r2SCAN+rVV10 predicts that WMoSe3S (P-6m2) has an rms vibrational amplitude of tungsten in the c direction at 298 K of 0.064 Å, a W RMS displacement ⊥ c at 298 K of 0.063 Å, an rms vibrational amplitude of molybdenum in the c direction at 298 K of 0.065 Å, a Mo RMS displacement ⊥ c at 298 K of 0.065 Å, an rms vibrational amplitude of selenium in the c direction at 298 K of 0.070 Å and a Se RMS displacement ⊥ c at 298 K of 0.074 Å. r2SCAN meta-GGA predicts that SrAu2O4 (strontium gold oxide) (#88) has an rms vibrational amplitude of strontium in the c direction at 298 K of 0.082 Å, a Sr RMS displacement ⊥ c at 298 K of 0.084 Å, an rms vibrational amplitude of gold in the c direction at 298 K of 0.058 Å, an Au RMS displacement ⊥ c at 298 K of 0.069 Å, an rms vibrational amplitude of oxygen in the c direction at 298 K of 0.074 Å and an O RMS displacement ⊥ c at 298 K of 0.089 Å. r2SCAN meta-GGA predicts that Rb2CaP2O6 (R-3m) has an rms vibrational amplitude of rubidium in the c direction at 298 K of 0.160 Å, a Rb RMS displacement ⊥ c at 298 K of 0.104 Å, an rms vibrational amplitude of calcium in the c direction at 298 K of 0.083 Å, a Ca RMS displacement ⊥ c at 298 K of 0.079 Å, an rms vibrational amplitude of phosphorus in the c direction at 298 K of 0.075 Å and a P RMS displacement ⊥ c at 298 K of 0.078 Å. r2SCAN meta-GGA predicts that Na5Al(PO4)2F2 (#147) has an rms vibrational amplitude of oxygen in the c direction at 298 K of 0.100 Å, an O RMS displacement ⊥ c at 298 K of 0.105 Å, an rms vibrational amplitude of fluorine in the c direction at 298 K of 0.089 Å and a F RMS displacement ⊥ c at 298 K of 0.094 Å. r2SCAN+rVV10 predicts that PbVO3Cl (#62) has a root mean square displacement (RMSD) of Pb along the crystallographic a axis at 298 K of 0.112 Å, a root mean square displacement (RMSD) of Pb along the crystallographic b axis at 298 K of 0.135 Å, an rms vibrational amplitude of lead in the c direction at 298 K of 0.128 Å, a root mean square displacement (RMSD) of V along the crystallographic a axis at 298 K of 0.097 Å, a root mean square displacement (RMSD) of V along the crystallographic b axis at 298 K of 0.074 Å and an rms vibrational amplitude of vanadium in the c direction at 298 K of 0.090 Å. r2SCAN meta-GGA gives NASICON-type RbTi2(PO4)3 an rms vibrational amplitude of oxygen in the c direction at 298 K of 0.096 Å and an O RMS displacement ⊥ c at 298 K of 0.106 Å. r2SCAN meta-GGA predicts that Gd3WO6Cl3 (#176) has an rms vibrational amplitude of chlorine in the c direction at 298 K of 0.089 Å and a Cl RMS displacement ⊥ c at 298 K of 0.091 Å. r2SCAN+U+rVV10 gives CsVBr3 (cesium vanadium bromide) (#194) an rms vibrational amplitude of cesium in the c direction at 298 K of 0.184 Å, a Cs RMS displacement ⊥ c at 298 K of 0.157 Å, an rms vibrational amplitude of vanadium in the c direction at 298 K of 0.123 Å, a V RMS displacement ⊥ c at 298 K of 0.119 Å, an rms vibrational amplitude of bromine in the c direction at 298 K of 0.141 Å and a Br RMS displacement ⊥ c at 298 K of 0.137 Å. r2SCAN+U gives FeTiSbO6 (P42nm) an rms vibrational amplitude of iron in the c direction at 298 K of 0.056 Å, a Fe RMS displacement ⊥ c at 298 K of 0.068 Å, an rms vibrational amplitude of titanium in the c direction at 298 K of 0.055 Å, a Ti RMS displacement ⊥ c at 298 K of 0.066 Å, an rms vibrational amplitude of antimony in the c direction at 298 K of 0.048 Å and a Sb RMS displacement ⊥ c at 298 K of 0.054 Å. r2SCAN meta-GGA predicts that SrZnV2O7 (P21/c) has a root mean square displacement (RMSD) of Sr along the crystallographic a axis at 298 K of 0.091 Å, a root mean square displacement (RMSD) of Sr along the crystallographic b axis at 298 K of 0.078 Å, an rms vibrational amplitude of strontium in the c direction at 298 K of 0.093 Å, a root mean square displacement (RMSD) of Zn along the crystallographic a axis at 298 K of 0.095 Å, a root mean square displacement (RMSD) of Zn along the crystallographic b axis at 298 K of 0.095 Å and an rms vibrational amplitude of zinc in the c direction at 298 K of 0.080 Å. r2SCAN meta-GGA predicts that Ca2SF2 (#164) has an rms vibrational amplitude of calcium in the c direction at 298 K of 0.081 Å, a Ca RMS displacement ⊥ c at 298 K of 0.085 Å, an rms vibrational amplitude of sulfur in the c direction at 298 K of 0.082 Å, a S RMS displacement ⊥ c at 298 K of 0.082 Å, an rms vibrational amplitude of fluorine in the c direction at 298 K of 0.091 Å and a F RMS displacement ⊥ c at 298 K of 0.105 Å. r2SCAN meta-GGA gives AuInS (gold indium sulfide) (#14) a root mean square displacement (RMSD) of Au along the crystallographic a axis at 298 K of 0.089 Å, a root mean square displacement (RMSD) of Au along the crystallographic b axis at 298 K of 0.094 Å, an rms vibrational amplitude of gold in the c direction at 298 K of 0.130 Å, a root mean square displacement (RMSD) of In along the crystallographic a axis at 298 K of 0.092 Å, a root mean square displacement (RMSD) of In along the crystallographic b axis at 298 K of 0.097 Å and an rms vibrational amplitude of indium in the c direction at 298 K of 0.128 Å. r2SCAN meta-GGA gives Ti2GaN MAX phase an rms vibrational amplitude of titanium in the c direction at 298 K of 0.056 Å, a Ti RMS displacement ⊥ c at 298 K of 0.055 Å, an rms vibrational amplitude of gallium in the c direction at 298 K of 0.059 Å, a Ga RMS displacement ⊥ c at 298 K of 0.093 Å, an rms vibrational amplitude of nitrogen in the c direction at 298 K of 0.066 Å and a N RMS displacement ⊥ c at 298 K of 0.057 Å. r2SCAN meta-GGA predicts that MgHf2O5 (Cmcm) has a root mean square displacement (RMSD) of Mg along the crystallographic a axis at 298 K of 0.088 Å, a root mean square displacement (RMSD) of Mg along the crystallographic b axis at 298 K of 0.073 Å, an rms vibrational amplitude of magnesium in the c direction at 298 K of 0.070 Å, a root mean square displacement (RMSD) of Hf along the crystallographic a axis at 298 K of 0.056 Å, a root mean square displacement (RMSD) of Hf along the crystallographic b axis at 298 K of 0.058 Å and an rms vibrational amplitude of hafnium in the c direction at 298 K of 0.060 Å. r2SCAN meta-GGA gives InHfSbO6 (P-31c) an rms vibrational amplitude of indium in the c direction at 298 K of 0.063 Å, an In RMS displacement ⊥ c at 298 K of 0.065 Å, an rms vibrational amplitude of hafnium in the c direction at 298 K of 0.082 Å, a Hf RMS displacement ⊥ c at 298 K of 0.057 Å, an rms vibrational amplitude of antimony in the c direction at 298 K of 0.063 Å and a Sb RMS displacement ⊥ c at 298 K of 0.053 Å. r2SCAN+rVV10 predicts that Y2NBr2Cl (#12) has a root mean square displacement (RMSD) of Br along the crystallographic a axis at 298 K of 0.108 Å, a root mean square displacement (RMSD) of Br along the crystallographic b axis at 298 K of 0.109 Å, an rms vibrational amplitude of bromine in the c direction at 298 K of 0.101 Å, a root mean square displacement (RMSD) of Cl along the crystallographic a axis at 298 K of 0.107 Å, a root mean square displacement (RMSD) of Cl along the crystallographic b axis at 298 K of 0.105 Å and an rms vibrational amplitude of chlorine in the c direction at 298 K of 0.108 Å.